Computed values

Task: estimate the DFT (r2SCAN) result for CuPt-ordered GaAlAs₂ (11-20) (film thickness 6.1 Å).
Answer: surface energy 0.84 J/m2

Task: estimate the vdW-DF-C09 result for the (001) surface of TiNiGe (Pnma) (10.6 Å film) (remark: doubtful: it includes the strain energy of another functional's geometry).
Answer: surface energy 2.88 J/m2

Q: What does CHGNet 0.3.0 (machine-learned potential) give for AlCo (11-20) (P-6m2, hexagonal) (film thickness 4.1 Å)?
A: The surface energy is 1.74 J/m2.

Task: estimate the DFT-PBE result for alpha-MoSi₂ (001) (I4/mmm, tetragonal) (film thickness 11.7 Å) (remark: doubtful: it includes the strain energy of another functional's geometry).
Answer: surface energy 2.35 J/m2

Task: estimate the DFT-PBE result for the (001) surface of TiAl4 (Immm) (14.0 Å film).
Answer: surface energy 1.30 J/m2

Task: estimate the PET-OMAD-S (machine-learned potential) result for the (11-20) surface of MgHgTe2 (R3m) (4.6 Å film).
Answer: surface energy 0.22 J/m2

Task: estimate the DFT (LDA) result for MgCdTe₂ (11-20) (P3m1, trigonal) (film thickness 4.6 Å) (remark: doubtful: it includes the strain energy of another functional's geometry).
Answer: surface energy 0.36 J/m2

Task: estimate the r2SCAN+rVV10 result for tetragonal BaFe₂As₂ (101) (film thickness 7.6 Å) (remark: doubtful: it includes the strain energy of another functional's geometry).
Answer: surface energy 1.38 J/m2